First-principles data

r2SCAN run on BeCu2SiTe4 in I-42m finished: formation energy per atom = -0.2 eV per atom
r2SCAN run on intermetallic Cr3Rh7 in Amm2 finished: formation energy per atom = -0.1 eV per atom